Calculated properties

| compound | symmetry | functional | result |
|---|---|---|---|
| V₄ZnGa₃ | Pmna, orthorhombic | DFT-r2SCAN | average Bader volume of V 12.0 Å3; average Bader volume of Zn 14.6 Å3; average Bader volume of Ga 16.3 Å3 |
| CaPd₅Sn | P4/mmm, tetragonal | DFT-r2SCAN | average Bader volume of Ca 11.5 Å3; average Bader volume of Pd 19.6 Å3; average Bader volume of Sn 16.5 Å3 |
| NiAuSn₄ | P2₁/c, monoclinic | DFT-r2SCAN | average Bader volume of Ni 15.7 Å3; average Bader volume of Au 27.1 Å3; average Bader volume of Sn 24.2 Å3 |
| VPtGa | Cmmm, orthorhombic | DFT-r2SCAN | average Bader volume of V 10.9 Å3; average Bader volume of Pt 20.0 Å3; average Bader volume of Ga 12.4 Å3 |
| cubic Sr₂Si | - | DFT-r2SCAN | average Bader volume of Sr 24.5 Å3; average Bader volume of Si 61.9 Å3 |
| Na₂MnBr₂Cl₂ | Cmmm, orthorhombic | r2SCAN+U+rVV10 | average Bader volume of Na 9.1 Å3; average Bader volume of Mn 12.0 Å3; average Bader volume of Br 38.6 Å3; average Bader volume of Cl 33.2 Å3 |
| C₁₇H₁₃N₃O₂S | P1̄, triclinic | r2SCAN+rVV10 | average Bader volume of C 9.7 Å3; average Bader volume of H 5.7 Å3; average Bader volume of O 18.7 Å3; average Bader volume of N 15.5 Å3; average Bader volume of S 26.1 Å3 |
| vacancy-ordered double perovskite Cs₂CrI₆ | Fm3̄m, cubic | r2SCAN+U+rVV10 | average Bader volume of Cs 37.8 Å3; average Bader volume of Cr 11.5 Å3; average Bader volume of I 45.8 Å3 |
| NaTl2PaTe4 | P2/m | r2SCAN+rVV10 | average Bader volume of Na 9.8 Å3; average Bader volume of Tl 32.3 Å3; average Bader volume of Pa 22.7 Å3; average Bader volume of Te 44.4 Å3 |
| Pd₆AuZn | C2/m, monoclinic | DFT-r2SCAN | average Bader volume of Pd 15.3 Å3; average Bader volume of Au 17.2 Å3; average Bader volume of Zn 11.2 Å3 |
| CaPdPt₂O₆ | Cmmm, orthorhombic | DFT-r2SCAN | average Bader volume of Ca 11.1 Å3; average Bader volume of Pd 16.0 Å3; average Bader volume of Pt 13.1 Å3; average Bader volume of O 10.8 Å3 |
| ThTc₂ | P6₃/mmc, hexagonal | DFT-r2SCAN | average Bader volume of Th 20.9 Å3; average Bader volume of Tc 18.5 Å3 |
| Zn(N₃)₂ | C2, monoclinic | DFT-r2SCAN | average Bader volume of Zn 11.4 Å3; average Bader volume of N 14.4 Å3 |
| Fe₂IrPd | P4/mmm, tetragonal | DFT-r2SCAN | average Bader volume of Fe 10.2 Å3; average Bader volume of Ir 17.3 Å3; average Bader volume of Pd 16.6 Å3 |
| BaGa₄ | I4/mmm, tetragonal | DFT-r2SCAN | average Bader volume of Ba 26.0 Å3; average Bader volume of Ga 21.4 Å3 |
| RbMnTe₂ | I4̄m2, tetragonal | r2SCAN+rVV10 | average Bader volume of Rb 28.3 Å3; average Bader volume of Mn 16.2 Å3; average Bader volume of Te 46.7 Å3 |
| gamma-MgH₂ | Pbcn, orthorhombic | DFT-r2SCAN | average Bader volume of Mg 5.8 Å3; average Bader volume of H 11.9 Å3 |
| MnOSe | Pnma, orthorhombic | r2SCAN+rVV10 | average Bader volume of Mn 8.4 Å3; average Bader volume of O 12.8 Å3; average Bader volume of Se 25.6 Å3 |
| AgRhF₄ | P2₁/c, monoclinic | DFT-r2SCAN | average Bader volume of Ag 19.2 Å3; average Bader volume of Rh 11.9 Å3; average Bader volume of F 11.9 Å3 |
| HfZr5Zn6 | Cmmm | DFT-r2SCAN | average Bader volume of Hf 17.1 Å3; average Bader volume of Zr 16.8 Å3; average Bader volume of Zn 19.6 Å3 |
| Mg₁₅In | P6̄m2, hexagonal | DFT-r2SCAN | average Bader volume of Mg 16.0 Å3; average Bader volume of In 52.6 Å3 |
| Au₂ZnIn | Pmmn, orthorhombic | DFT-r2SCAN | average Bader volume of Au 23.2 Å3; average Bader volume of Zn 13.7 Å3; average Bader volume of In 19.3 Å3 |
| BaNi8P4 | I4/m | DFT-r2SCAN | average Bader volume of Ba 23.8 Å3; average Bader volume of Ni 11.1 Å3; average Bader volume of P 15.6 Å3 |
| K₂SrCdI₆ | R3, rhombohedral | r2SCAN+rVV10 | average Bader volume of K 23.3 Å3; average Bader volume of Sr 20.4 Å3; average Bader volume of Cd 18.8 Å3; average Bader volume of I 55.2 Å3 |